First-principles data

YCo4Cu (space group Cmmm) was studied in r²SCAN, where its density ρ equals 7.77 g/cm3, its cohesive energy (E_coh) equals 4.54 eV atom⁻¹ and its total DOS at the Fermi energy equals 0.695 per eV per atom.
Within r²SCAN, Gd2Cu6P5 (space group I4/mmm) is found to have a density ρ of 7.09 g/cm3, a signed distance to the hull of all other phases (positive above) of 62 meV/atom, a cohesive energy (E_coh) of 4.31 eV atom⁻¹ and a total DOS at the Fermi energy of 0.33 per eV per atom.